Simulation summary

Formula & Space group & Theory & Intraband plasma frequency [eV] \\
\hline
SrRhO3 & Pnma & r²SCAN, from the optical spectrum & 1.88 \\
Mn8Co & I4/mmm & r²SCAN, from the optical spectrum & 3.52 \\